Simulation summary

TiNiRhCu (Pmmm, orthorhombic) / r²SCAN / reflectivity for light of wavelength 450 nm 65 % / reflectivity for light of wavelength 550 nm 69 % / reflectivity for light of wavelength 633 nm 67 % / reflectivity for light of wavelength 650 nm 66 %
ScMo2O7F (P2/c) / HSE06 / calculated band gap 3.96 eV